Simulation summary

Pt2Al3 intermetallic (P-3m1), freestanding (01-12) thin film (t = 1.48 nm), 21 atomic layers by r2SCAN (remark: not checked against measurements) → per-atom excess energy E_exc vs. bulk (0 K) 0.227 eV per atom, energy relative to bulk, normalised to the nominal surface area (T = 0 K) 1.69 J/m^2
Ti (P63/mmc), freestanding (0001) thin film (t = 0.93 nm), 4 atomic layers by PBEsol on rescaled r2SCAN geometries (remark: not checked against measurements; the relaxation wasn't fully converged) → per-atom excess energy E_exc vs. bulk (0 K) 0.493 eV per atom, energy relative to bulk, normalised to the nominal surface area (T = 0 K) 2.17 J/m^2
Cu2Al3 intermetallic (P-3m1), freestanding (11-20) thin film (t = 0.41 nm), 2 atomic layers by PBEsol on rescaled r2SCAN geometries (remark: not checked against measurements) → per-atom excess energy E_exc vs. bulk (0 K) 0.515 eV per atom, energy relative to bulk, normalised to the nominal surface area (T = 0 K) 1.17 J/m^2
Al3Ti intermetallic (I4/mmm), freestanding [001]-oriented nanowire, 1.06 nm in diameter,, D022 structure, 48 atoms per repeat, as Al36Ti12 by PBEsol on rescaled r2SCAN geometries (remark: not checked against measurements; partly reconstructed from the ideal cut) → per-atom excess energy E_exc vs. bulk (0 K) 0.748 eV per atom, energy relative to bulk, normalised to the nominal surface area (T = 0 K) 2.03 J/m^2
Al2Sc (Fd-3m), free-standing 1.16 nm thick (110) film, 9 atomic layers, both faces Al-terminated by PBEsol on rescaled r2SCAN geometries (remark: not checked against measurements) → energy ΔE above the bulk crystal at T = 0 K with Al metal as the reservoir for atoms in excess of stoichiometry 0.285 eV per atom, surface energy per nominal area at 0 K (excess atoms referenced to Al metal) 1.48 J/m^2
Os2Al3 (I4/mmm), free-standing 1.5 nm diameter [100] nanowire, 40 atoms per repeat, as Al24Os16 by RPBE on rescaled r2SCAN geometries (remark: not checked against measurements) → per-atom excess energy E_exc vs. bulk (0 K) 0.478 eV per atom, energy relative to bulk, normalised to the nominal surface area (T = 0 K) 2.05 J/m^2